{"formula": "ScAl", "sg": "Pm-3m, No. 221", "case": "Li_Al center, rich limits set by the pure elements or spontaneous vacancies, ignoring other compounds", "xc": "PBEsol on r2SCAN geometries", "remark": "not checked against measurements", "dissolution energy of Li from bulk Li (Sc-rich) [eV]": -0.37, "dissolution energy of Li from bulk Li (Al-rich) [eV]": 0.57}
{"formula": "TaN", "sg": "P-6m2, No. 187", "case": "migration of the Au interstitial", "xc": "PBEsol on r2SCAN geometries", "remark": "not checked against measurements", "migration barrier within the (001) plane [eV]": 2.70, "Em (3D), upper bound [eV]": 4.64, "solution energy at the highest saddle point, relative to bulk Au [eV]": 16.47, "true interstitial energy above the ground-state configuration on a host lattice site [eV]": 1.81, "migration barrier for purely interstitial diffusion, without occupying a host lattice site [eV]": 1.98}
{"formula": "Si2N2O", "sg": "Cmc21", "case": "Cu on Si's site, net spin 3 μB at charge 0 and 2 μB at charge -1", "xc": "r2SCAN", "remark": "such barriers missed their lab check, and real ones can be far lower", "Marcus hole-capture barrier, q = -1 [eV]": 0.06}
{"formula": "amorphous In-Ga-Zn oxide (In:Ga:Zn = 3:1:1)", "case": "In atom (bonded to 6 O; 3.76 Å from the defect) at interstitial H (charge -1; as a hydroxyl; nearest metals Ga at 2.5 Å, In at 2.7 Å, Ga at 2.7 Å, In at 2.9 Å and Ga at 3.1 Å)", "xc": "HSE06 on r2SCAN geometries", "remark": "such values missed their lab check, which had only other elements; a learned potential made the glass; it may ionize in a larger cell; metals trap two of the electrons, and in HSE06 such forms are almost never as stable as charge +1; includes a lasting rearrangement of the glass", "¹¹⁵In quadrupole coupling C_Q (eQV_zz/h) [MHz]": 107}
{"formula": "surface reaction Al(CH3CH(CH2)CH3)2(ads) + RuF5(ads) → Al(CH3CH(CH2)CH3)2F(ads) + RuF4(ads) on Al/Ru-terminated RuAl(110)", "xc": "RPBE//rev-vdW-DF2", "remark": "this method puts whole depositions too far uphill", "reaction energy at infinite separation of the adsorbed species [eV]": -1.42}
{"formula": "isolated Co adatom on Ti(0001) under 3% biaxial compressive strain", "xc": "PBEsol", "remark": "the program warned about an electronic state; functionals disagree on its spin; the clean slab's structure differs between functionals", "shortest adatom–Ti bond length at the saddle point of the hop with the lowest activation energy [Å]": 2.15, "zTS − z_top(clean) for the lowest-barrier hop [Å]": 1.19, "absolute Hirshfeld spin moment of the adatom at the saddle point of the easiest hop [μ_B]": 0.01}
{"formula": "ZrCp(NMe2)3 adsorbed on bare bixbyite In2O3(111)", "case": "coverage 0.56 per nm², intact", "xc": "ωB97M-V//r2SCAN+rVV10", "remark": "not checked against measurements", "adsorption energy E_ads (negative = exothermic) [eV]": -3.04}
{"formula": "O2 dissociation (O2* → 2 O*) on Rh(111) with 9.9 preadsorbed CO per nm²", "case": "1.01 nm² cell", "xc": "harmonic transition-state theory on RPBE//rev-vdW-DF2", "remark": "any barrier to entering the layer is left out", "log10(sr) at 300 °C, with sr the reactive sticking coefficient without blocking by the layer": -7.1}
{"formula": "orthorhombic PbZrO3", "case": "Ag_Zr center", "xc": "r2SCAN", "QTAIM charge of the Ag atom with the defect in the +1 charge state [e]": 1.53, "QTAIM charge of the Ag atom with the defect in the 0 charge state [e]": 1.39, "QTAIM charge of the Ag atom with the defect in the -2 charge state [e]": 1.00, "QTAIM charge of the Ag atom with the defect in the -3 charge state [e]": 0.62}
{"formula": "alpha-quartz GeO2", "sg": "P3121", "case": "Si on Ge's site next to Y on Ge's site, charge -1, atom: Y with 4 O at 2.10 to 2.12 Å, part of the defect", "xc": "r2SCAN", "QTAIM atomic charge of Y in the ground state [e]": 2.24}
{"formula": "amorphous Ga-Zn oxide (Ga:Zn = 1:1)", "case": "O atom (bonded to 1 Ga and 2 Zn; 3.54 Å from the defect) at interstitial H (charge -1; as H on metal; nearest metals Zn at 1.7 Å, Zn at 1.8 Å, Ga at 3.0 Å, Ga at 3.1 Å and Ga at 3.1 Å)", "xc": "r2SCAN", "remark": "not checked against measurements; a learned potential made the glass; usually not the lowest form at this charge; without the cell's charged background, about 0.2 eV higher per unit of positive charge; with the core hole its sign may differ", "O 1s binding energy shift in the initial-state approximation, relative to the O mean in the pristine film [eV]": -0.89, "initial-state contribution to the O 1s binding energy shift, referenced to the same atom with no defect present [eV]": -0.15}
{"formula": "reaction Ir(CH2CHCH2)(CO)3* + O* → Ir(CO)3* + CH2CH(CH2)O* on Ir(211) precovered with 7.7 O per nm²", "case": "1.82 nm² cell", "xc": "optB88-vdW//rev-vdW-DF2", "remark": "the same calculation in rev-vdW-DF2 missed its lab check on clean surfaces' barriers; an adsorbed state may be short-lived; it may split as it lands; an earlier saddle may be higher", "Ea relative to separately adsorbed reactants [eV]": 1.13}